First-principles data

## Ba2ThCu2S5(0 1 0) surface [C2/m], 8.1-Å-thick slab
N12 results
ionization energy: 3.84 eV

## BaIr4In6, (001)-cut slab, approximately 10 Å thick, indexed in the ordered unit cell, with Al on the outermost In sites
optB88-vdW results
E_vac − E_F: 4.06 eV

## NpS2 [P4/nmm]
DFT (PBEsol) results
a: 3.856 angstrom
unit-cell edge length c: 7.456 angstrom

## InGaTe2(1 0 1) surface [I4/mcm], 10.4-Å-thick slab
HSE06 hybrid DFT results
calculated energy band gap: 0.26 eV

## Ti2Ni [I4/mcm], neutral N interstitial, 24-atom cell
mBEEF results
electronic density of states near the Fermi level (within about 0.4 eV): 1.268 states/eV per atom

## Ta5V5Si6 [Amm2]
optB88-vdW results
electronic density of states near the Fermi level (within about 0.4 eV): 0.707 states/eV per atom

## Na2OsRuF12 [C2]
HSE06 hybrid DFT results
largest on-site spin moment: 2.349 μB

## MgCu2SiS2Se2 [Fmm2]
r2SCAN meta-GGA results
average volume per atom: 20.2 Å³ per atom

## ScZr3Sn2 [P-4m2], Si incorporated on the Sn sublattice (SiSn), site fraction 1/8
BEEF-vdW results
remark: doubtful: it includes the strain energy of another functional's geometry
substitutional energy: -0.54 eV

## SrCu2GeS4 [P3221], neutral H interstitial (H_i), 24-atom simulation cell
DFT (PBEsol) results
remark: doubtful
net spin magnetization integrated over the cell: 0.150 μB
largest on-site spin moment: 0.026 μB

## ZnTiO3 [P-1], (001) surface, 10.0 Å film
SevenNet-l3i5 (machine-learned potential) results
surface energy: 0.49 J/m^2

## Sc3S2(0001) surface [R-3c], 11.7-Å-thick slab
DFT (PBEsol) results
electronic density of states near the Fermi level (within about 0.2 eV): 0.939 states/eV per atom

## CsLiMgS2 [C2/m], neutral Cs vacancy, 30-atom cell
r2SCAN meta-GGA results
net spin magnetization integrated over the cell: 1 μB
largest on-site spin moment: 0.111 μB

## beta-FeB(0 0 1) surface [Pnma], 7.9-Å-thick slab
BLYP results
remark: doubtful: it includes the strain energy of another functional's geometry
surface energy: 1.78 J/m^2

## Ni7Ge [P-6m2]
HSE06 hybrid DFT results
electronic density of states near the Fermi level (within about 0.4 eV): 0.293 states/eV per atom
spin polarisation of the electronic states near the Fermi level: -19.71 %
largest on-site spin moment: 0.923 μB

## MgIrP [P31m], neutral P monovacancy (VP) (next to 6 Ir and 3 Mg), 27-atom simulation cell
r2SCAN meta-GGA results
electronic density of states near the Fermi level (within about 0.4 eV): 0.236 states/eV per atom

## Mg2Zn4Se3Te3 [Cm], neutral Te on the Se site (TeSe) (site 3 of 3), relative to the pure elements, supercell of 36 atoms
r2SCAN+D4 results
defect formation enthalpy ΔH_f: 0.63 eV

## MgLuAlO4 [R3m], neutral Mg on the Al site (MgAl), 28-atom simulation cell
HISS results
calculated largest E_g near the Fermi energy: 6.072 eV
calculated energy gap between occupied and unoccupied states: 0.245 eV
net spin magnetization integrated over the cell: 1 μB
largest on-site spin moment: 0.435 μB

## Cd5S4Se [I-4]
SOGGA results
remark: doubtful: it includes the strain energy of another functional's geometry
formation energy from the elements: -0.56 eV/atom

## Mg5Hf3 [P4/mmm]
HSE06 hybrid DFT results
electronic density of states near the Fermi level (within about 0.2 eV): 0.483 states/eV per atom

## Co8NiB2Si4 [I-42m], neutral Co vacancy, 30-atom cell, from the pure elements
HSE06 hybrid DFT results
remark: doubtful: it includes the strain energy of another functional's geometry
defect formation enthalpy ΔH_f: 0.57 eV

## Sc5CoGa4(1 1 0) surface [P4/mmm], 6.8-Å-thick slab
HSE06 hybrid DFT results
remark: doubtful: it includes the strain energy of another functional's geometry
surface energy: 1.37 J/m^2

## Mn2RuZnN [P4/mmm], neutral N monovacancy (VN), relative to the pure elements, supercell of 40 atoms
r2SCAN+rVV10 results
remark: doubtful: it includes the strain energy of another functional's geometry
defect formation enthalpy ΔH_f: 0.60 eV

## MgRuO4, (001)-cut slab, ~10 Å thick, indexed on the ordered crystal's axes
DFT (PBEsol) results
calculated energy band gap: 0.00 eV

## CaAuZn3 [C2/c]
optB88-vdW results
electronic density of states near the Fermi level (within about 0.4 eV): 0.442 states/eV per atom

## FePd3 [P63/mmc]
HSE06 hybrid DFT results
electronic density of states near the Fermi level (within about 0.4 eV): 0.365 states/eV per atom
spin polarisation of the electronic states near the Fermi level: -36.61 %
largest on-site spin moment: 3.796 μB
experiment: FePd3 (Cu3Au type, Pm-3m): ordered moment = 2.72 μB (for Fe, ordered state)

## ZrTi3C2S2 [P3m1]
HSE06 hybrid DFT results
calculated energy band gap: 0.00 eV

## Mg2Ir5AlB2 [P4/mbm], Pt incorporated on the Ir sublattice (PtIr) (4-fold site), site fraction 1/20
HSE06 hybrid DFT results
remark: doubtful: it includes the strain energy of another functional's geometry
substitutional energy: -0.06 eV

## Mg2In9Ga [P4/mmm], Zn incorporated on the Mg sublattice (ZnMg), site fraction 1/4
r2SCAN+rVV10 results
substitutional energy: 0.66 eV

## Sc3S4 [I4/mmm], neutral Sc monovacancy (VSc) (site 2 of 2), 35-atom simulation cell
WC results
electronic density of states near the Fermi level (within about 0.4 eV): 0.176 states/eV per atom

## chalcopyrite MgSiP2 [I-42d], Sc incorporated on the Mg sublattice (ScMg), site fraction 1/16
r2SCAN meta-GGA results
remark: doubtful: the moment doesn't fit the electron count, so bands are partly filled on this k-mesh
net spin magnetization integrated over the cell: 0.750 μB
largest on-site spin moment: 0.339 μB

## Na2HfI6 [R-3], sheet, 1 layer
DFT-LDA results
EA: 4.38 eV